Computed values

Crystal, Space group, System, Method, Result
FeMoO4, F-43m, -, optB88-vdW+U, density of states within about 0.4 eV of the Fermi energy 0.355 states/eV per atom; degree of spin polarisation around EF -100 %; highest spin magnetic moment among all atomic sites 3.794 Bohr magnetons
Hf2TiTe6, -, "neutral Ti antisite on the Te site (Ti_Te) (next to 3 Hf) in a sheet, 27-atom cell", DFT (r2SCAN), density of states within about 0.4 eV of the Fermi energy 0.585 states/eV per atom
La8PtPd5, I-4, -, DFT-LDA, density of states within about 0.4 eV of the Fermi energy 1.025 states/eV per atom
Mg3Hf3Zr, P63/m, "neutral Hf vacancy, 28-atom cell", DFT (r2SCAN), density of states within about 0.4 eV of the Fermi energy 0.821 states/eV per atom